First-principles data

S on N's site next to Zr on Al's site in wurtzite AlN in P63mc (charge +1, spin 1/2, about Cs symmetry, nucleus: Al with 3 N at 1.85 to 1.86 Å and 1 S at 2.20 Å, 3.83 Å from the atom with the most spin) was studied in r²SCAN on HSE06 geometries (remark: the isotropic part lacks core polarization), where its a_iso(²⁷Al) equals 36.1 MHz and its ²⁷Al anisotropic hyperfine constant b (A∥ = a + 2b) equals 3.01 MHz.